Simulation summary

We ran PBEsol on In5P4Sb (11-20) (space group R3m) (t_film = 4.2 Å) and found that its electron affinity χ is 3.66 eV. We ran LDA on the (100) surface of HfO2 (space group P42/nmc) (19.5 Å film) and found that its E_vac − E_VBM is 5.82 eV. Experiment gives BaS (cubic, Fm-3m) an electron affinity of 0.84 eV (800 K). When the (110) surface of rock-salt BaS (space group Fm-3m) (6.8 Å film) is calculated with PBEsol, the electron affinity χ is 2.36 eV. When Pb4SnTeS4 (space group Cm) is calculated with MACE-MPA-0 (machine-learned potential), the formation energy from the elements is -0.48 eV per atom. We ran AM05 on W2MoSi6 (0 0 1) (space group C222) (t_film = 19.9 Å) (remark: doubtful: it includes the strain energy of another functional's geometry) and found that its surface energy σ is 2.36 J/m². When Pt4GeSi (1 0 0) (space group C2/m) (t_film = 13.3 Å) is calculated with PET-OMAD-S (machine-learned potential), the surface energy σ is 1.39 J/m². When a neutral Mg-on-V antisite in LiMgVO4 (space group Cmcm) (28-atom cell) is calculated with PBEsol, the maximum local spin moment is 0.625 μ_B. When Pt2Mo-type VNi2 (space group Immm) is calculated with PBEsol, the formation energy from the elements is -0.26 eV per atom. When Al3InN4 (space group P-43m) is calculated with optB88-vdW, the Voigt–Reuss–Hill shear modulus is 96.23 GPa, the VRH Young's modulus is 242.2 GPa, the excess enthalpy over a mechanical mixture of F-43m AlN and F-43m InN is 60.11 meV/atom, the VRH Poisson's ratio is 0.259, the Vickers hardness HV from an empirical formula is 14.53 GPa and the speed of sound (longitudinal, polycrystalline) is 8.216 km s⁻¹. When Mg2SnSiO6 (space group R3) is calculated with PBEsol, the density is 4.838 g/cm^3, the average nearest-neighbor distance ⟨dNN⟩ is 1.882 Å, the lattice constant a is 5.043 Å, the lattice parameter c is 13.62 Å, the average distance between Si and its 6 nearest neighbours is 1.825 Å and the average distance between Sn and its 6 nearest neighbours is 2.073 Å. When neutral antisite Si on the Sn sublattice in SnGeSi14 (space group P-4m2) (simulation box of 64 atoms) is calculated with HSE06, the theoretical largest gap near EF is 0.985 eV and the theoretical occupied-unoccupied gap is 0.985 eV. We ran optB88-vdW on ilmenite NaSbO3 (11-20) (space group R-3) (t_film = 5.3 Å) (remark: doubtful: it includes the strain energy of another functional's geometry) and found that its surface energy σ is 0.98 J/m². We ran PBE on loellingite FeAs2 (0 1 0) (t_film = 11.7 Å) and found that its work function Φ is 4.77 eV. When a two-dimensional (2D) nanosheet of NaSbSeTe (space group Pmn21) (number of layers: 2) is calculated with HSE06 (remark: doubtful: the gap is so narrow that the bands may be crossed or inverted), the theoretical Eg (direct) is 0.131 eV. When the (11-20) surface of In2GaAlSb4 (space group P3m1) (11.2 Å film) is calculated with r2SCAN, the E_vac − E_VBM is 4.93 eV. We ran r2SCAN+D3(BJ)-ATM on YLuCl6 (space group C2) and found that its volume per atom is 29.6 Å3/atom.